Calculated properties

revPBE predicts that Cu2Zn3Ca in P6/mmm, No. 191 has a density of states within about 0.4 eV of the Fermi level of 0.434 states/eV per atom.
r²SCAN gives Ir replacing Ru in Al4NiCoRu2 in Cmmm, No. 65 (12.5% Ir) a density of states within about 0.4 eV of the Fermi level of 0.403 states/eV per atom.